r2SCAN meta-GGA predicts that FrCsRhF5 (space group Pmmm, no. 47) (remark: doubtful: the cell and its end members may not have kept one structure) has a mixing energy relative to Fr2RhF5 and Cs2RhF5 in the P4/mmm structure of -0.051 meV per atom.